DFT results

- Tl2GdP2S7 in C2/m: r2SCAN+rVV10 minimum phosphorus–sulfur bond distance d_min 2.00 angstrom, minimum gadolinium–sulfur bond distance d_min 2.79 angstrom, minimum thallium–sulfur bond distance d_min 3.10 angstrom
- Y2Ni2Rh5Zn in #127: r²SCAN minimum nickel–rhodium bond distance d_min 2.47 angstrom, minimum yttrium–nickel bond distance d_min 2.58 angstrom, minimum rhodium–zinc bond distance d_min 2.72 angstrom
- NdCrAsO in #129: r²SCAN minimum neodymium–oxygen bond distance d_min 2.33 angstrom, minimum chromium–arsenic bond distance d_min 2.53 angstrom
- Pb13O10Br6 in #15: r²SCAN minimum lead–oxygen bond distance d_min 2.19 angstrom, minimum lead–bromine bond distance d_min 2.99 angstrom
- Li2Al2Si3O10·2H2O in #43: r²SCAN minimum hydrogen–oxygen bond distance d_min 0.97 angstrom, minimum silicon–oxygen bond distance d_min 1.61 angstrom, minimum aluminum–oxygen bond distance d_min 1.74 angstrom, minimum lithium–oxygen bond distance d_min 2.08 angstrom
- NaPaTe2 in #166: r2SCAN+rVV10 minimum protactinium–tellurium bond distance d_min 3.13 angstrom, minimum sodium–tellurium bond distance d_min 3.18 angstrom
- Rb3PCl6 in #14: r2SCAN+rVV10 minimum phosphorus–chlorine bond distance d_min 2.42 angstrom, minimum rubidium–chlorine bond distance d_min 3.12 angstrom
- SrLaMgIn in #216: r²SCAN minimum lanthanum–magnesium bond distance d_min 3.49 angstrom, minimum strontium–indium bond distance d_min 3.49 angstrom, minimum strontium–magnesium bond distance d_min 3.49 angstrom